Simulation summary

OsAl (Pm-3m), vacancy-mediated tungsten diffusion, starting pair W_Os–V_Os, lowest pair with W at Al's site, elemental or spontaneous-vacancy rich limits, no competing compounds by RPBE on r2SCAN geometries (remark: the same calculation in r2SCAN missed its lab check; may not be converged with the cell's size; an upper bound; diffusion in real samples may be far faster) => diffusion activation energy at the equilibrium vacancy concentration under Os-rich conditions 3.67 eV, diffusion activation energy at the equilibrium vacancy concentration under Al-rich conditions 2.95 eV
RuTi (Pm-3m), vacancy-mediated sodium diffusion, Ti-substitutional, in a pair with V_Ti, rich limits at Δμi = 0 or zero vacancy formation energy, whichever is reached first, without other compounds by optB86b-vdW on r2SCAN geometries (remark: the same calculation in r2SCAN missed its lab check; may not be converged with the cell's size; an upper bound; diffusion in real samples may be far faster) => diffusion activation energy at the equilibrium vacancy concentration under Ru-rich conditions 4.90 eV, diffusion activation energy at the equilibrium vacancy concentration under Ti-rich conditions 6.43 eV
NbC (Fm-3m), Be migration by the vacancy mechanism, on Nb's site, paired with a vacancy of Nb, rich limits set by the pure elements or spontaneous vacancies, ignoring other compounds by r2SCAN (remark: this method missed its lab check; diffusion in real samples may be far faster) => diffusion activation energy at the equilibrium vacancy concentration under Nb-rich conditions 6.49 eV, diffusion activation energy at the equilibrium vacancy concentration under C-rich conditions 6.42 eV
Mo2C (Pbcn), La migration by the vacancy mechanism, on Mo's site, paired with a vacancy of Mo, axes a < c < b, rich limits set by the pure elements or spontaneous vacancies, ignoring other compounds by PBEsol on r2SCAN geometries (remark: the same calculation in r2SCAN missed its lab check; diffusion in real samples may be far faster) => diffusion activation energy at the equilibrium vacancy concentration under Mo-rich conditions 4.89 eV, diffusion activation energy at the equilibrium vacancy concentration under C-rich conditions 4.59 eV